DFT results

Q: What does EAM (force field) give for the (111) surface of PdAl2 [Fm-3m] (17.2 Å film)?
A: The E_surf is 0.90 J m-2.

Q: What does GGA-PBE give for an ultrathin sheet of NbSSe?
A: The lattice parameter a is 3.429 Å, the mean nearest-neighbour distance is 2.525 Å, the vertical distance between the top and bottom atoms is 3.204 Å and the average distance d_avg from Nb to the 6 nearest atoms is 2.548 Å.

Task: estimate the GGA-PBEsol result for LiLaAg2 [P4/mmm].
Answer: density 6.742 g/cm3, mean nearest-neighbour distance 3.076 Å, average distance d_avg from Li to the 8 nearest atoms 3.076 Å and average distance d_avg from La to the 8 nearest atoms 3.076 Å

Task: estimate the GGA-PBEsol result for intermetallic Co6Pd(100) [C2/m] (slab thickness = 3.9 Å).
Answer: magnetic moment per atom 1.64 Bohr magnetons per atom

Task: estimate the MACE-MPA-0 (machine-learned potential) result for L10 NiPd [P4/mmm].
Answer: c44 113.2 GPa, ν (Hill average) 0.316, longitudinal acoustic velocity (polycrystalline average) 5.138 km/s, shear sound speed (polycrystalline) 2.667 km/s and θ_D from elastic constants 375.6 K

Task: estimate the MACE-MPA-0 (machine-learned potential) result for O_N (next to 3 In and 3 Sc) in scandium indium nitride (Sc2InN3) [P-3m1] (1 of 12 replaced).
Answer: energy of substitution -2.97 eV

When undoped MoSe2 (P63/mmc) is measured, the band gap is 1.09 eV (indirect, bulk).
Task: estimate the PBE+D3(BJ) result for W_Mo in molybdenum selenide (MoSe2) [P63/mmc] (-3% biaxial strain in the (0001) plane, 1/8 doping).
Answer: calculated largest gap near E_F 0.824 eV and calculated HOMO-LUMO energy gap ΔE_HL 0.824 eV

Task: estimate the GGA-PBEsol result for NiTeSe(11-20) [P3m1] (slab thickness = 5.6 Å).
Answer: mean nearest-neighbour distance 2.358 Å, film thickness (nucleus to nucleus) 3.754 Å and shortest interatomic distance d_min 2.293 Å

Q: What does PBEsol+D3(BJ) give for Cu2GeSe3(010) [Cc] (slab thickness = 11.9 Å)?
A: The conduction band minimum below the vacuum level is 4.62 eV.

Task: estimate the r²SCAN result for the (100) face of gallium telluride (Ga2Te5) [I4/m] (slab thickness = 7.9 Å).
Answer: mean nearest-neighbour distance 2.647 Å, film thickness (nucleus to nucleus) 7.158 Å and shortest interatomic distance d_min 2.576 Å

Task: estimate the GGA-PBEsol result for the (010) surface of Pt3Au2Ag [Amm2] (5.5 Å film).
Answer: work function 5.34 eV

Task: estimate the HSE result for V_Y⁰ (site 1 of 2) in InAlGa2Y2N6 [P1] (36-atom host supercell).
Answer: calculated largest gap near E_F 0.974 eV, calculated HOMO-LUMO energy gap ΔE_HL 0.876 eV, net spin magnetisation per cell 3 Bohr magnetons and maximum site-projected spin moment 0.629 Bohr magnetons

Q: What does PET-OMat-S+D3(BJ) (machine-learned potential) give for Zn substituting for Ga (next to 1 Ga and 3 Se) in Ga2SeS [P-6m2] (1 in 16)?
A: The energy of substitution is 0.76 eV.

Q: What does HSE06@PBE give for Si2GeN4 [P21/m]?
A: The calculated electronic band gap is 4.98 eV.

Task: estimate the PW91 result for SnSiO4(001) [P-421m] (slab thickness = 11.9 Å).
Answer: conduction band minimum below the vacuum level 5.16 eV

Task: estimate the r²SCAN result for cadmium mercury telluride (CdHgTe2) [P3m1].
Answer: formation energy from the elements -0.37 eV atom⁻¹